tetragonal (P42/nmc) Hf0.5Zr0.5O2 with C on 3.12% of the anion sites and compensating vacancies on 3.12% of the O sites, stress-free, one quasi-random Hf16Zr16C2O60 cell by r2SCAN+rVV10 (remark: this method missed its lab check) => energy above the polar orthorhombic phase (Pca2_1) 3.6 meV per formula unit
product complex of the gas-phase protolysis V(N(CH3)2)4 + N2H4 → V(N(CH3)2)3(NH2NH) + HN(CH3)2, spin multiplicity 2 by ωB97X-D3(BJ) => vanadium–nitrogen distance for the bond that the reaction cleaves 4.09 angstrom, Mayer bond order of the reaction's scissile V–N bond 0.00, hydrogen–nitrogen distance for the bond that the reaction cleaves 2.27 angstrom, Mayer bond order of the reaction's scissile H–N bond 0.03, V-N internuclear distance for the bond formed in going from reactants to products 1.92 angstrom, V-N MBO (bond formed on reaction) 1.29
amorphous phase of In-Ga-Zn-O with 2:1:1 cation stoichiometry, O atom (bonded to 1 In, 1 Ga and 2 Zn; 3.26 Å from the defect) at an O vacancy with one H 2.6 Å away (charge -1; as H on metal; the missing O was bonded to 2 In and 2 Zn; the metals nearest to the vacant site are Zn at 1.6 Å, In at 1.9 Å, In at 2.1 Å, Zn at 2.5 Å and Zn at 3.5 Å) by r²SCAN (remark: such values missed their lab check; a learned potential made the glass; metals trap two of the electrons, and in HSE06 such forms are almost never as stable as charge +1) => C_Q(¹⁷O) -1.42 MHz, quadrupolar asymmetry parameter ηQ 0.41
amorphous phase of In-Ga-Zn-O with 2:1:3 cation stoichiometry, O atom (bonded to 1 In, 1 Ga and 2 Zn at 1.84 to 2.25 Å), quenched sample no. 6, free of defects by HSE06 on r2SCAN geometries (remark: such values missed their lab check; a learned potential made the glass; the sign means little, as η is near 1) => C_Q(¹⁷O) 2.15 MHz
Zn2SnO4 (P4122) with Si on 6.25% of the Sn sites (7.7×10²⁰ cm⁻³), periodic array of neutral dopants, at the undoped r2SCAN lattice, no spin-orbit coupling by r²SCAN (remark: not checked against measurements) => doping-induced shift of the lowest sublevel of the split valence band edge -0.004 eV, spectral weight of the lowest sublevel of the split valence band edge 77 %, shift of the second-lowest VBM sublevel (doped − undoped) 0.090 eV, spectral weight (SW) of the second lowest of the levels split from the top of the valence band 20 %
4H-silicon carbide (space group #186), pair made of hydrogen in an interstitial position and silicon-site scandium, 4H polytype, charge 0, on the Si site with 4 C at 1.88 to 1.89 Å, atom: C with 1 H at 1.08 Å, 3 Si at 1.90 to 1.91 Å and 1 Sc at 2.16 Å, 1.1 Å from the defect by HSE06 ΔSCF on r2SCAN geometries (remark: such values missed their lab check; it made C-H's shift too negative) => C 1s core-level shift relative to the same site in the perfect crystal 0.59 eV, C 1s binding energy minus its site-averaged value in the defect-free lattice 0.56 eV
hexagonal La2O3 (space group P-3m1), Ba on La's site, with the pure elements as reservoirs by r2SCAN with HSE06 band edges (remark: not checked against measurements) => midgap formation energy 2.61 eV, most stable charge state with the Fermi level at midgap -1 e
(La, W) co-doped monoclinic Hf0.5Zr0.5O2 (P21/c) with 6.25% La and 3.12% W on the cation sites, 0 GPa, Zr15Hf14La2WO64 quasirandom supercell, single configuration by HSE06 (remark: not checked against measurements) => calculated band gap (counting any defect levels) 4.13 eV
Ti diffusion along the Σ7 (21-30)[0001] symmetric tilt grain boundary in hcp Ru by RPBE (remark: the same calculation in r2SCAN missed its lab check; may depend on the cell's width) => Ea along [0001], with any defect formation energy included 2.68 eV, activation energy difference relative to bulk diffusion, along the easiest direction -2.05 eV, activation energy in the easiest direction minus the bulk value, plus the segregation energy -2.98 eV
rocksalt CaO with 1 Ca replaced by Be in a supercell of 16 formula units, space group R3m, zero stress, pseudocubic axes with a ≤ b ≤ c by r2SCAN+rVV10 (remark: this method missed its lab check) => soft TO mode frequency for E ∥ a 274 1/cm, soft TO mode frequency for E ∥ b 274 1/cm, frequency of the soft mode polarized along c 274 1/cm, soft-mode fraction of the ionic dielectric constant along a 0.17, b-axis soft-mode contribution normalized to the b-axis ionic dielectric constant 0.17, fraction of the c-axis ionic permittivity due to the soft mode 0.17
SiH3N(CH3)2(ads) on NbSi2(10-12) (Si-term., 7.8 CH3/nm² preadsorbed), slab cell with a surface area of 1.53 nm² by RPBE//rev-vdW-DF2 (remark: the same calculation in rev-vdW-DF2 missed its lab check on clean surfaces; the surface itself rearranges; an adsorbed state may be short-lived; it may split as it lands; may include a further rebuilding of the surface; it binds differently on the clean surface) => adsorption energy relative to that on the clean surface (positive = destabilized) 0.64 eV
reaction Ti(N(CH3)2)2Cl2* → Ti(N(CH3)2)Cl2* + N(CH3)2* on Si-terminated C54-TiSi2(111) precovered with 17.6 Ti per nm², slab cell with a surface area of 1.36 nm² by harmonic transition-state theory on RPBE//rev-vdW-DF2 (remark: the program warned about an electronic state; may be too fast, as any rise to the separated fragments isn't counted) => log10 of the reactive sticking coefficient at 300 °C 0.0
hexagonal hafnium (space group #194), antimony diffusion via vacancies, on the Hf sublattice, in a pair with one Hf vacancy by PBEsol on r2SCAN geometries (remark: not checked against measurements) => migration barrier within the (001) plane 0.95 eV, upper bound on the 3D migration barrier 1.19 eV, energy of the highest solute–vacancy exchange transition state above the lowest-energy solute–vacancy pair 0.95 eV, solute–vacancy binding energy (positive = attractive) 0.23 eV
a-In-Ga-O (cation ratio In:Ga = 1:1), O atom (bonded to 2 In and 1 Ga; 3.12 Å from the defect) at an O vacancy (charge +2; the missing O was bonded to 1 In and 2 Ga; nearest metals Ga at 2.1 Å, In at 2.3 Å, Ga at 2.4 Å, Ga at 3.0 Å and In at 3.5 Å) by r²SCAN (remark: not checked against measurements; a learned potential made the glass; without the cell's charged background, about 0.2 eV higher per unit of positive charge; with the core hole its sign may differ) => initial-state chemical shift of the O 1s binding energy from its mean in the defect-free film -0.34 eV, initial-state O 1s core-level shift (CLS) from the same atom's binding energy in the pristine structure 0.10 eV
CoSi2 (space group Fm-3m), cleavage through a sheet of B on Si sites in the (111) plane, fluorite-type structure, 2.05 B per nm² or 1 per 4 primitive cells of the plane, neutral cell, cut between atomic planes 1.53 Å apart, with Si outermost on both sides by PBEsol on rescaled r2SCAN geometries (remark: not checked against measurements) => E_seg per B atom (bulk → relaxed cleavage surface, negative values weaken cohesion) -0.49 eV, relative change in relaxed work of separation with respect to the pure crystal -4.7 %, relaxed work of separation W_sep (both surfaces combined) 3.26 J/m^2
amorphous phase of In-Ga-Zn-O with 1:2:1 cation stoichiometry, Zn atom (bonded to 4 O at 1.87 to 2.06 Å), quenched sample no. 7, free of defects by HSE06 on r2SCAN geometries (remark: such values missed their lab check; a learned potential made the glass) => C_Q (e²qQ/h) of ⁶⁷Zn -21.0 MHz
intermediate in the aqueous cleavage of the Si-O bond of Si(OH)3-OH by OH⁻, 2 further explicit waters, etchant at 1 mol/L, associative path; at this point: adduct by ωB97M-V/SMD//B3LYP-D4 => Wiberg bond index of the Si–O bond to the leaving group 0.57, IAO atomic charge at the Si centre 1.87 e, leaving O atom charge (IAO) -0.97 e
(101)-oriented α-cristobalite SiO2 with surface concentrations of 2.4 × 10¹⁴ OSi(CH3)3/cm² and 2.4 × 10¹⁴ OH/cm², C atom (in a molecule with no bond to the surface; bonded to 3 H and C) of intact adsorbed BuNH2, adsorbed at an areal density of 0.61/nm² by HSE06 ΔSCF on r2SCAN+rVV10 geometries (remark: not checked against measurements; one of several forms of this termination) => core-level C 1s binding-energy shift (relative to C bonded to 3 H and C in gaseous BuNH2) -0.49 eV
gaseous GeF(hmds), name: (bis(trimethylsilyl)amido)fluorogermanium by ωB97M-V//ωB97X-D3(BJ) (remark: not checked against measurements) => IE_v 9.20 eV, first adiabatic ionization energy 8.40 eV, vertical EA 0.19 eV, EA_adiab 0.65 eV, E(neutral) − E(anion) at the anion's equilibrium geometry 1.18 eV
bilayer of a-Al2O3 on top of a-InGaZnO4, Al atom (bonded to 3 O at 1.75 to 1.78 Å and 1 N at 1.84 Å; bonded to the added N; 1.7 Å into the amorphous Al2O3 from the interface) at an O vacancy with 2 N in place of 2 O beside it (charge +2; 0.6 Å into the amorphous Al2O3 from the interface) in a stack by HSE06 ΔSCF (remark: atoms' shifts narrowly missed their lab check; one small model of the interface; includes a wider rearrangement of the stack; an unsure alignment; atoms move off their sites; the frozen core made Al's shifts 12% off in test molecules) => Al 2p BE shift vs. the same atom without the defect -0.14 eV
PtSi(011) slab with one H atom substituted at the Pt site 1.0 Å below its Si-terminated surface, b<a<c, H to one side of the vacancy, vacancy creation included by RPBE on rescaled rev-vdW-DF2 geometries (remark: the same calculation in rev-vdW-DF2 missed its lab check on pure metals; metastable, as the impurity lies lower away from the site) => ΔE_sub for H replacing Pt, gas-phase ½ H2 and solid Pt references 1.99 eV, segregation energy relative to the equivalent site 4.0 Å below the surface (negative if this site is favored) -0.32 eV
intermediate of the gas-phase ligand exchange Ti(CH3)CpCl2 + Al(CH3)3 → Ti(CH3)2CpCl + Al(CH3)2Cl, in the singlet state, with the new bonds and those yet to be cleaved by PBE0-D3(BJ)//ωB97X-D3(BJ) (remark: not checked against measurements) => enthalpy minus the summed enthalpies of the isolated reactants, all at 298 K -22.5 kJ/mol
solid Zr(C15H28N3)2(NMe2)2 (C15H28N3 has SMILES CN(C)C(=NC1CCCCC1)[N-]C1CCCCC1), molecular solid, space group: P21/c, formula units per primitive cell: 4 by r2SCAN-D4//rev-vdW-DF2 (remark: the same calculation in rev-vdW-DF2 missed its lab check on differences between like compounds) => electronic sublimation energy (no vibrational corrections) 164.3 kJ/mol, molar enthalpy of sublimation at T = 298 K, taken as the electronic sublimation energy minus 2RT 159.3 kJ/mol, dispersion component (D4) of the static energy of sublimation 119.8 kJ/mol
reaction 2 WOF4(g) + 3/4 Si2H6(g) → W(s) + WO2F2(g) + 3/2 SiF4(g) + 9/4 H2(g) by optB88-vdW//rev-vdW-DF2 (remark: this method missed its lab check, putting depositions too far uphill) => electronic reaction energy ΔEr -4.27 eV, Gibbs free energy change at 200 °C for gaseous reactants and products each at 1 bar -5.28 eV, Gibbs free energy change at 300 °C for gaseous reactants and products each at 1 bar -5.47 eV, Gibbs free energy change at 400 °C for gaseous reactants and products each at 1 bar -5.67 eV
the reaction Mo(PF3)6* → Mo(PF3)5* + PF3* on Mo(110) precovered with 8.0 CO per nm², 1.75 nm² cell by harmonic transition-state theory on RPBE//rev-vdW-DF2 (remark: may be too fast, as any rise to the separated fragments isn't counted; the reactant is unbound in this method, so this means little) => log10 kf(200 °C) in s⁻¹ -2.4, log10 kf(300 °C) in s⁻¹ 0.4, log10 kf(400 °C) in s⁻¹ 2.4
the reaction MoO2Br2* → MoO2Br* + Br* on Si-terminated tetragonal MoSi2(112) precovered with 8.1 Cl per nm², 1.24 nm² cell by rev-vdW-DF2 (remark: this method missed its lab check on clean surfaces' barriers; the layer has a lower arrangement that the search missed; the barrier may be far too high, as the path may not begin at the reactant's lowest pose; the saddle has no imaginary mode on a rigid slab; the surface itself rearranges; the layer rearranges into a higher form than its reference, and a lower one may exist; may include a further rebuilding of the surface) => saddle-point energy with respect to the gaseous reactant 0.69 eV
zinc-blende GaP (space group F-43m), Hg on Ga's site, charge 0, spin 1/2, about Cs symmetry, nucleus: P with 3 Ga at 2.32 to 2.35 Å and 1 Hg at 2.48 Å, 4.05 Å from the atom with the most spin, mean of 2 alike by r2SCAN on HSE06 geometries (remark: probably depends on the cell's size; sensitive to the k-mesh; the isotropic part lacks core polarization) => A_iso(³¹P) 19.7 MHz, b(³¹P) (A∥ = a + 2b) 19.4 MHz
a-Ga-Zn-O (cation ratio Ga:Zn = 1:2), Ga atom (bonded to 4 O; 3.91 Å from the defect) at interstitial H (charge -1; as a hydroxyl; nearest metals Ga at 2.4 Å, Ga at 2.5 Å, Zn at 2.8 Å, Ga at 2.8 Å and Zn at 3.3 Å) by HSE06 on r2SCAN geometries (remark: such values missed their lab check; a learned potential made the glass; it may ionize in a larger cell; metals trap two of the electrons, and in HSE06 such forms are almost never as stable as charge +1; includes a lasting rearrangement of the glass) => ⁷¹Ga C_Q 11.7 MHz
an extra Au atom in amorphous Al2O3, charge +2, Fermi level at mid-gap, mean over cells' lowest sites by r²SCAN (remark: not checked against measurements; a learned potential made the glass) => E_sol (ref. bulk Au) 4.68 eV, solution energy relative to a free gold atom 1.25 eV
thermal ALD of NiSi on Ni/Si-terminated NiSi(010) (axes b < a < c) from Ni(acac)2, then Si2H6, doses: 10 Pa for 2 s then 100 Pa for 10 s, with 5 s purges, acac: acetylacetonate by a mean-field microkinetic model on r2SCAN+rVV10//rev-vdW-DF2 (worse than guessing on published processes) (remark: this model missed its lab check; the precursor already loosens a ligand as it lands; the model has no sink for the precursor's carbon, so any that stays limits growth; saturation is unsure, as dense layers rebuild the surface; no growth of NiSi, with solid SiC favoured; that may be false, as this functional puts deposition too far uphill) => net Ni GPC at 300 °C 0.00 atoms/nm², net Si GPC at 300 °C 0.00 atoms/nm²
amorphous In-Ga-Zn oxide (In:Ga:Zn = 3:1:1), In atom (bonded to 5 O; 3.59 Å from the defect) at interstitial H (charge -1; as H on metal; nearest metals In at 1.9 Å, In at 1.9 Å, Ga at 3.2 Å, Ga at 3.3 Å and Ga at 3.3 Å) by r²SCAN (remark: not checked against measurements; a learned potential made the glass; usually not the lowest form at this charge; without the cell's charged background, about 0.2 eV higher per unit of positive charge; with the core hole its sign may differ) => initial-state chemical shift of the In 1s binding energy from its mean in the defect-free film 0.32 eV, initial-state In 1s core-level shift (CLS) from the same atom's binding energy in the pristine structure 0.00 eV
gas-phase reaction Mo((CH3)3CN)2(N(CH3)2)2 + SiH4 ⟶ Mo((CH3)3CNH)((CH3)3CN)(N(CH3)2)2(SiH3), an addition by transition-state theory with Eckart tunneling on PW6B95-D3(BJ)//ωB97X-D3(BJ) (remark: not checked against measurements; may be far slower at low pressure) => log10 k at 100 °C (high-pressure limit, k in cm³ molecule⁻¹ s⁻¹) -37.2, log10 k at 200 °C (high-pressure limit, k in cm³ molecule⁻¹ s⁻¹) -32.2, log10 k at 300 °C (high-pressure limit, k in cm³ molecule⁻¹ s⁻¹) -28.9, log10 k at 400 °C (high-pressure limit, k in cm³ molecule⁻¹ s⁻¹) -26.6